Computed values

With r2SCAN+rVV10, we obtain for Ba2CaSeO6 [Fm-3m] a formation energy of -2.47 eV/atom.

Calculations on SnGe2SiS8 [P-4] with DFT-r2SCAN yield a formation energy of -0.51 eV/atom.

With OFR2, we obtain for Na2Cu2SeTe [P-6m2] a formation energy of -0.56 eV/atom.

With DFT-r2SCAN, we obtain for Sr5MgS6 [C2/m] a formation energy of -2.30 eV/atom.

Calculations on LuCuAl [P6_3/mmc] with BEEF-vdW yield a formation energy of -0.37 eV/atom.

Calculations on ordered W0.75Mo0.25Si2 [P4/mmm] with DFT-PBEsol yield a formation energy of -0.49 eV/atom.

Calculations on Zr2NbC3 [I4/mmm] with DFT (LDA) yield a formation energy of -0.86 eV/atom.

With r2SCAN-L, we obtain for RbNbS3 [Cmc2_1] (remark: doubtful: it includes the strain energy of another functional's geometry) a formation energy of -1.27 eV/atom.